TASK on r2SCAN geometries gives In-doped 4H-SiC (P6₃mc, 3.0×10²¹ cm⁻³, 6.25% of Si sites substituted) (ordered neutral h-site dopants, 4 C neighbors, undoped-host lattice (r2SCAN), site sym. 3m, w/o SOC) (remark: not checked against measurements; another form is close in energy, and other methods may prefer it; its carriers are neither clearly free nor bound) a minority-spin energy shift of the lowest split CBM component (doped minus undoped) of -0.029 eV, a spectral weight of the lowest minority-spin CBM-derived level of 24 %, a doping-induced energy shift of the second-lowest CBM sublevel, minority spin of 0.159 eV, a spectral weight of the second-lowest minority-spin level derived from the conduction-band edge of 38 %, a shift on doping of the third-lowest level into which the conduction band edge splits (minority spin) of 0.482 eV and a spectral weight of the third-lowest level into which the conduction band edge splits (minority spin) of 22 %.

TASK on r2SCAN geometries gives P-doped Ge (Fd-3m, 3.12 at.% substitutional P, 1.4×10²¹ cm⁻³) (periodically doped with neutral impurities, r2SCAN cell parameters from before doping, excluding SOC, CB edge read at the L point) (remark: not checked against measurements) an energy of the lowest split conduction-band-edge level in the doped crystal relative to the undoped edge of -0.365 eV, a spectral weight (split conduction band edge, lowest level) of 24 %, a doping-induced shift of the second-lowest level of the split conduction band edge of -0.125 eV and a spectral weight carried by the second-lowest level arising from the conduction-band-edge splitting of 71 %.

TASK on r2SCAN geometries gives Fd-3m Si_(1−x)Te_x with x = 1.85% (9.2×10²⁰ substitutional Te atoms per cm³) (periodic neutral impurities, r2SCAN lattice of the undoped host, spin-orbit coupling neglected) (remark: not checked against measurements) an energy of the lowest split conduction-band-edge level in the doped crystal relative to the undoped edge of -0.212 eV, a spectral weight (split conduction band edge, lowest level) of 78 %, a doping-induced shift of the second-lowest level of the split conduction band edge of 0.113 eV and a spectral weight carried by the second-lowest level arising from the conduction-band-edge splitting of 15 %.

r²SCAN predicts that 3C-SiC:Al (F-43m, [Al] = 1.5×10²¹ cm⁻³, 3.12% of C sites) (periodic neutral impurities, r2SCAN lattice of the undoped host, spin-orbit coupling neglected) (remark: not checked against measurements) has a minority-spin energy shift of the lowest split CBM component (doped minus undoped) of -0.075 eV, a spectral weight of the lowest minority-spin CBM-derived level of 29 %, a doping-induced energy shift of the second-lowest CBM sublevel, minority spin of 0.100 eV and a spectral weight of the second-lowest minority-spin level derived from the conduction-band edge of 66 %.

TASK on r2SCAN geometries gives Si₃Ge:Bi (P-4m2, 12.5% of Ge sites, [Bi] = 1.5×10²¹ cm⁻³) (periodically doped ordered alloy, neutral impurities, r2SCAN cell parameters from before doping, excluding SOC) (remark: not checked against measurements) an energy of the lowest split conduction-band-edge level in the doped crystal relative to the undoped edge of -0.461 eV, a spectral weight (split conduction band edge, lowest level) of 83 %, a doping-induced shift of the second-lowest level of the split conduction band edge of 0.319 eV and a spectral weight carried by the second-lowest level arising from the conduction-band-edge splitting of 14 %.

LAK on r2SCAN geometries predicts that the 4H polytype of SiC (P6₃mc) in which arsenic occupies 0.781% of the carbon sites (3.8×10²⁰ dopants per cm³) (ordered neutral h-site dopants, 4 Si neighbors, undoped-host lattice (r2SCAN), site sym. 3m, w/o SOC) (remark: not checked against measurements; another form is close in energy, and other methods may prefer it) has an energy of the lowest split conduction-band-edge level in the doped crystal relative to the undoped edge of -0.216 eV, a spectral weight (split conduction band edge, lowest level) of 24 %, a doping-induced shift of the second-lowest level of the split conduction band edge of -0.011 eV and a spectral weight carried by the second-lowest level arising from the conduction-band-edge splitting of 72 %.

TASK on r2SCAN+rVV10 geometries predicts that 2H-MoSe₂ (P63/mmc) with 6.25% of the Se atoms replaced by N (2.0×10²¹ cm⁻³) (bulk layered material, ordered neutral dopants, lattice constants fixed at pristine r2SCAN+rVV10 values, SOC neglected) (remark: not checked against measurements; its carriers are neither clearly free nor bound) has an energy of the lowest split conduction-band-edge level in the doped crystal relative to the undoped edge of 0.075 eV, a spectral weight (split conduction band edge, lowest level) of 45 %, a doping-induced shift of the second-lowest level of the split conduction band edge of 0.194 eV, a spectral weight carried by the second-lowest level arising from the conduction-band-edge splitting of 17 %, a 3rd-lowest CBM sublevel shift (doped minus undoped) of 0.338 eV and a spectral weight of the third-lowest level into which the conduction band edge splits of 15 %.

HSE06 on r2SCAN geometries predicts that InGaZnO₄:Sb (R3m, 25% substitution on the Ga site, [Sb] = 3.1×10²¹ cm⁻³) (crystal with separate Ga and Zn layers, neutral dopants in a periodic supercell, undoped r2SCAN lattice parameters, without SOC) (remark: not checked against measurements; the conduction band edge is ill-defined) has an energy of the lowest split conduction-band-edge level in the doped crystal relative to the undoped edge of -1.868 eV, a spectral weight (split conduction band edge, lowest level) of 56 %, a doping-induced shift of the second-lowest level of the split conduction band edge of 1.154 eV and a spectral weight carried by the second-lowest level arising from the conduction-band-edge splitting of 41 %.

HSE06 on r2SCAN geometries gives Te-doped 4H-SiC (P6₃mc, 3.0×10²¹ cm⁻³, 6.25% of C sites substituted) (ordered neutral h-site dopants, 4 Si neighbors, undoped-host lattice (r2SCAN), site sym. 3m, w/o SOC) (remark: not checked against measurements; another form is close in energy, and other methods may prefer it; the conduction band edge is ill-defined) an energy of the lowest split conduction-band-edge level in the doped crystal relative to the undoped edge of -0.488 eV, a spectral weight (split conduction band edge, lowest level) of 16 %, a doping-induced shift of the second-lowest level of the split conduction band edge of -0.099 eV, a spectral weight carried by the second-lowest level arising from the conduction-band-edge splitting of 36 %, a 3rd-lowest CBM sublevel shift (doped minus undoped) of 0.248 eV and a spectral weight of the third-lowest level into which the conduction band edge splits of 28 %.

TASK on r2SCAN geometries predicts that As-doped 4H-SiC (P6₃mc, 1.0×10²¹ cm⁻³, 2.08% of Si sites substituted) (ordered neutral k-site dopants, 4 C neighbors, undoped-host lattice (r2SCAN), site sym. 3m, w/o SOC) (remark: not checked against measurements; another form is close in energy, and other methods may prefer it) has an energy of the lowest split conduction-band-edge level in the doped crystal relative to the undoped edge of -0.131 eV, a spectral weight (split conduction band edge, lowest level) of 27 %, a doping-induced shift of the second-lowest level of the split conduction band edge of -0.064 eV and a spectral weight carried by the second-lowest level arising from the conduction-band-edge splitting of 65 %.

TASK on r2SCAN geometries predicts that 3C-SiC:N (F-43m, 1.56% of C sites, [N] = 7.6×10²⁰ cm⁻³) (periodic neutral impurities, r2SCAN lattice of the undoped host, spin-orbit coupling neglected) (remark: not checked against measurements) has an energy of the lowest split conduction-band-edge level in the doped crystal relative to the undoped edge of -0.140 eV, a spectral weight (split conduction band edge, lowest level) of 33 %, a doping-induced shift of the second-lowest level of the split conduction band edge of -0.016 eV and a spectral weight carried by the second-lowest level arising from the conduction-band-edge splitting of 67 %.

TASK on r2SCAN geometries gives GaAs (F-43m) with Sn replacing 3.12% of the Ga atoms (6.9×10²⁰ cm⁻³) (periodic neutral impurities, r2SCAN lattice of the undoped host, spin-orbit coupling neglected) (remark: not checked against measurements) an energy of the lowest split conduction-band-edge level in the doped crystal relative to the undoped edge of -0.120 eV, a spectral weight (split conduction band edge, lowest level) of 81 %, a doping-induced shift of the second-lowest level of the split conduction band edge of 0.101 eV and a spectral weight carried by the second-lowest level arising from the conduction-band-edge splitting of 18 %.